Formula, Space group, Case, Theory, Remark, Surface energy γ [J/m²]
ZnTiN2, Cc, (130) surface, r²SCAN+rVV10, may be polar, 1.99
LuLaSe3(001) surface, "Pnma, orthorhombic", -, r²SCAN+rVV10, -, 0.90
CuPt4K(30-31) surface, "P-6m2, hexagonal", -, r2SCAN, -, 1.32
K2NH2(111) surface, "C2, monoclinic", -, r²SCAN+rVV10, -, 0.11
BiAg2IClF3(001) surface, "P-1, triclinic", -, r2SCAN, -, 0.11
AlSc22GdTe12S24(021) surface, "Pm, monoclinic", -, r²SCAN+rVV10, -, 0.51
Al7Ga8ZnCu15PbTe32(201) surface, "P-4, tetragonal", -, r2SCAN, -, 0.40
Rh4Fe3Li(100) surface, "Im-3m, cubic", -, r2SCAN, -, 2.30
Be2SiC2(203) surface, "P4_2/nmc, tetragonal", -, r²SCAN+rVV10, -, 2.10
MoTeSe, Pnnm, (010) surface, r²SCAN+rVV10, -, 0.19
V4Mn3Ni3O16(13-1) surface, "C2, monoclinic", -, r²SCAN+U, -, 0.94
Ta2O5(11-21) surface, "P6/mmm, hexagonal", -, r2SCAN, may be polar, 2.23
ScVRu2, P4/mmm, (111) surface, r2SCAN, -, 2.30
ordered Na1.5Li0.5Mo3Se4(001) surface, "P-1, triclinic", -, r2SCAN, -, 0.44
olivine-type ScLiSiO4(010) surface, -, -, r2SCAN, -, 1.12
Ag4PbMg13In2Te20, I-4, (100) surface, r²SCAN+rVV10, -, 0.59
Au2PtCs2(041) surface, "Cmce, orthorhombic", -, r²SCAN+rVV10, -, 0.43
LiSn2Te3, P4/mmm, (001) surface, r2SCAN, -, 0.14
CuPt4(100) surface, "I4/m, tetragonal", -, r2SCAN, -, 1.98
AcBr3(21-30) surface, "P6_3/m, hexagonal", -, r²SCAN+rVV10, -, 0.28
LaCuO3, R-3c, (11-20) surface, r²SCAN+U, -, 1.24
Rb4La4Ta7ReO28, Cm, (001) surface, r2SCAN, -, 0.26
Sn9Cd11Li18SbHS39(001) surface, "P1, triclinic", -, r2SCAN, -, 0.49
Ni4ScSi(131) surface, "Cmmm, orthorhombic", no spin, r2SCAN, -, 2.11